When IrH(PF<sub>3</sub>)<sub>4</sub>* → Ir(PF<sub>3</sub>)<sub>4</sub>* + H* on Al/Ir-terminated IrAl(110) is calculated with rev-vdW-DF2 (remark: this method missed its lab check; no saddle, as the path falls straight to the products; further bonds break past the saddle), the barrier along the proposed path, relative to the adsorbed reactant is 0.47 eV and the top of the proposed energy profile, with the gas-phase reactant as the zero of energy is -0.11 eV.
When Se on N's site in beta-Si3N4 (space group P63/m) (on the N site with 3 Si neighbours at a mean 1.74 Å, net spin 0 μB at charge -1 and 1 μB at charge -2, in a metastable form at charge -1) is calculated with HSE06 + one-dimensional multiphonon theory (remark: it has rearranged away from the named sites; one charge is never the lowest (negative U); from an extrapolated curve; such values missed their lab check badly, and real capture can be far faster), the electron capture cross-section σ<sub>n</sub> at 300 K via direct multiphonon emission, defect charge q = -1 before capture is 1.6e-17 cm², the electron capture cross-section σ<sub>n</sub> at 150 K via direct multiphonon emission, defect charge q = -1 before capture is 2e-18 cm², the electron capture cross-section σ<sub>n</sub> at 450 K via direct multiphonon emission, defect charge q = -1 before capture is 4.1e-17 cm², the direct multiphonon electron capture coefficient at 300 K for the defect in charge state -1 is 2.2e-10 cm³/s and the E<sub>σ</sub> for electron capture near 300 K, initial charge state q = -1 is 0.07 eV.
When the aqueous cleavage of the Ge-O bond of GeH3-OH by HF2⁻ (3 further explicit waters, etchant at 1 mol/L, associative path) is calculated with LC-ωPBE-D3(BJ)/SMD//B3LYP-D4 (remark: this method missed its lab check), the relative Gibbs energy of the pre-reactive complex (25 °C, separated reactants as zero) is 21.8 kJ/mol, the Gibbs free energy of the intermediate (adduct) relative to the separated reactants at 25 °C is 25.3 kJ/mol and the Gibbs free energy of the product complex relative to the separated reactants at 25 °C is 14.4 kJ/mol.
When H<sub>2</sub>O + GeF<sub>2</sub>(SiH<sub>3</sub>)<sub>2</sub> → GeF<sub>2</sub>(OH)(SiH<sub>3</sub>) + SiH<sub>4</sub> (in water) (in pure water, 1 M undissociated molecules, continuum solvation only) is calculated with ωB97M-V/SMD//B3LYP-D4 (remark: checked against only a few measurements), the reaction free energy at 25 °C is -40.2 kJ/mol and the reaction electronic energy is -22.5 kJ/mol.
We ran HSE06 on the O<sub>i</sub>–H<sub>i</sub> center in monoclinic HfO<sub>2</sub> (charge 0, spin 1/2, about C1 symmetry, nucleus: Hf with 8 O at 2.04 to 2.30 Å, 2.18 Å from the atom with the most spin) (remark: this charge is never the stable one; the isotropic part lacks core polarization) and found that its smallest-magnitude principal value of the ¹⁷⁷Hf hyperfine tensor is -22.9 MHz, its ¹⁷⁷Hf HFC principal value A<sub>ii</sub> (second largest in magnitude) is -23.6 MHz and its hafnium-177 hyperfine interaction tensor eigenvalue farthest from zero is -26.0 MHz.
We ran rev-vdW-DF2 on the reaction Al(N(CH3)2)2(acac)* → Al(N(CH3)2)2* + acac* on Al-terminated RuAl(100) (acac: acetylacetonate) and found that its Al-O separation at the saddle point for the dissociating bond is 4.06 Å, its rigid-slab imaginary frequency at the first-order saddle point, given as a positive number is 74 1/cm and its ΔE<sub>ZPE</sub>‡ for the forward reaction is -0.03 eV.
When the reaction Si(nPr)(OMe)3 → SiC5H13O2* + CH2O* + H* (in which further bonds part too; Si(nPr)(OMe)3 = trimethoxy(propyl)silane) on bare Mo(110) (1.12 nm² cell) is calculated with rev-vdW-DF2//r2SCAN+rVV10 (remark: not checked against measurements; other bonds change too), the reaction energy to the adsorbed products relative to the separated reactants (annealed surface) is -3.03 eV.
We ran HSE06-D3(BJ)//r2SCAN+rVV10 on the reaction ZnCl2(NMe3)* + 2 H* (on O) → Zn vacancy holding 2 H + ZnCl2(NMe3)(g) at a top Zn atom (originally bonded to 3 O) on bare wurtzite ZnO(10-10) (1.34 nm² cell) (remark: not checked against measurements; a state may be metastable) and found that its etch product desorption energy is 3.22 eV.
We ran PBEsol + dilute-defect thermodynamics on V<sub>Al</sub> in YAl<sub>2</sub> (space group Fd-3m) (remark: the same calculation in r2SCAN missed its lab check on diffusion in compounds) and found that its effective formation energy at 300 °C in the stoichiometric crystal is 1.65 eV, its E<sub>f</sub>^eff (300 °C, 0.2 at.% excess Al) is 2.22 eV and its E<sub>f</sub>^eff (300 °C, 0.2 at.% excess Y) is 1.08 eV.
When the gas-phase dissociative electron attachment e⁻ + SnMe3(SiH3) → SnMe3 + SiH3⁻ is calculated with CCSD(T)//ωB97X-D3(BJ) (remark: not checked against measurements), the thermochemical threshold at 0 K is 1.51 eV.
We ran PBEsol on a single Mo adatom on Ru(0001) with Mn in a quarter of its top layer (remark: the added element's arrangement is assumed) and found that its nearest Ru neighbor distance in the transition-state geometry of the most favorable hop is 2.27 Å, its perpendicular height at the transition state for the most favourable hop, referenced to the clean surface's highest atom is 1.70 Å, its Bader charge at the saddle point of the lowest-barrier hop is 0.36 e and its Hirshfeld spin moment (absolute value) of the diffusing adatom at the top of the lowest hopping barrier is 0.33 μ_B.
When the gas-phase dissociative ionization e⁻ + AsMe2 → AsMe⁺ + CH3 + 2 e⁻ is calculated with PBE0-D3(BJ)//ωB97X-D3(BJ) (remark: not checked against measurements), the thermochemical threshold at 0 K is 11.14 eV.
When the gas-phase dissociation HfCl2(NEt2)⁺ (rearranged) → HfCl(NEt2) + Cl⁺ is calculated with ωB97M-V//ωB97X-D3(BJ) (remark: not checked against measurements; the spin-orbit correction may lower a closed shell slightly too much), the ΔE of dissociation at 0 K is 11.84 eV.
When B<sub>Al</sub> in normal spinel Al<sub>2</sub>MgO<sub>4</sub> is calculated with DD-RSH-CAM (remark: the host's gap may be too wide), the donor level (0/+1) above E<sub>v</sub> is 2.77 eV, the donor level (0/+1) below E<sub>c</sub> is 6.47 eV, the transition level (-2/0) above E<sub>v</sub> is 8.35 eV and the transition level (-2/0) below E<sub>c</sub> is 0.88 eV.
When the gas-phase dissociation PhCF3 → C7H4F3 (SMILES FC(F)(F)c1[c]cccc1) + H (parent molecule: trifluoromethylbenzene) is calculated with PBE0-D3(BJ)//ωB97X-D3(BJ) (remark: not checked against measurements), the 0 K bond dissociation energy is 4.71 eV.
When the aqueous conversion of [Ge(HPO4)(OH)3]⁻ (tetrahedral, singlet, ligand bound by 1 phosphoryl O, protonated at phosphoryl O) to [Ge(H2PO4)(OH)4(H2O)]⁻ (octahedral, singlet, ligand bound by 1 phosphoryl O, protonated at phosphoryl O ×2) (balanced by liquid water; ligand, in any protonation state: phosphate) is calculated with r2SCAN-D4/SMD//B3LYP-D4 with no outer waters (remark: not checked against measurements), the ΔG° at 25 °C is 20.1 kJ/mol.
We ran LDA on halite-type Al<sub>0.75</sub>Sc<sub>0.25</sub>N with gallium replacing 25% of the host cations (unstressed, disorder represented by a single Al<sub>24</sub>Sc<sub>12</sub>Ga<sub>12</sub>N<sub>48</sub> quasirandom cell) (remark: the same calculation in HSE06 missed its lab check) and found that its theoretical bandgap energy (counting any defect levels) is 1.9 eV.
When C<sub>Al</sub> in cubic AlAs (in the q = +1 charge state) is calculated with r²SCAN, the on-site IFC of C (isotropic) is 10.9 eV/Å².
When cation-anion co-doped ZrO<sub>2</sub> (Ta on 12.5% of metal sites, N on 6.25% of anion sites) in the antipolar orthorhombic Pbca phase (unstressed, disorder represented by a single Zr<sub>28</sub>Ta<sub>4</sub>O<sub>60</sub>N<sub>4</sub> quasirandom cell) is calculated with r2SCAN+rVV10, the effective number of nearest neighbors of O is 3.4 and the mean interatomic distance from O to its bonded neighbors is 2.139 Å.
When β1-InMg<sub>3</sub> (r2SCAN-relaxed structure) is calculated with r2SCAN + Boltzmann transport with a constant relaxation time (remark: this method missed its lab check on Hall coefficients for a constant mean free path), the ordinary Hall effect (OHE) coefficient in a weak a-axis magnetic field at 295 K (negative for electrons) is 1.39 ×10⁻¹⁰ m³/C, the ordinary Hall resistivity per unit field ρ<sub>H</sub>/B at 295 K for weak B along c (negative for electron-like conduction) is -0.706 ×10⁻¹⁰ m³/C and the orientationally averaged weak-field ordinary Hall coefficient at 295 K is 0.690 ×10⁻¹⁰ m³/C.
We ran LDA on wurtzite Al0.67Sc0.33N with La on 8.33% of the cation sites ((0001) film at +3% biaxial strain, one quasi-random Al28Sc16La4N48 cell, uniform polarization reversal through the layered hexagonal structure) (remark: not checked against measurements) and found that its polarisation switching barrier is 111.5 meV per formula unit, its energy difference between the reversed and initial states at fixed dopant positions is 13.0 meV per formula unit and its spontaneous polarisation along c, taken as half the switched charge is 81.0 μC cm⁻².
We ran r2SCAN on HSE06 geometries on Hf<sub>Al</sub> in α-Al<sub>2</sub>O<sub>3</sub> (space group R-3c) (charge 0, spin 1/2, about C3 symmetry, nucleus: Al with 6 O at 1.86 to 2.00 Å, 2.78 Å from the atom with the most spin) (remark: the isotropic part lacks core polarization) and found that its isotropic ²⁷Al HFCC is -5.05 MHz and its axial part b of the aluminum-27 hyperfine interaction (A∥ = A<sub>iso</sub> + 2b) is 1.14 MHz.
We ran RPBE on rescaled r2SCAN geometries on a freestanding (010) thin film (t = 0.54 nm) of PtSi (space group Pnma) (3-atomic-layer-thick film) and found that its Fermi-level DOS per atom is 0.348 states/(eV atom).
We ran r2SCAN+rVV10 on a shorted capacitor of polar (Pca21) Hf0.5Zr0.5O2 (001) between Mo(110) electrodes (8 cation planes thick, ordered alloy, bcc Mo strained to fit the film, abrupt single-domain model, polarization counted from cubic fluorite, polarized from bottom to top, with one O vacancy between cation planes 4 and 5 from the bottom, on a site that is threefold in the bulk, one per 79 Å², neutral cell, planes counted from the interface that the polarization points away from) (remark: not checked against measurements) and found that its shift of the local bands in cation layer 7 caused by the defect, measured from the Fermi energy is 0.00 eV and its shift of the local bands in cation layer 8 caused by the defect, measured from the Fermi energy is 0.00 eV.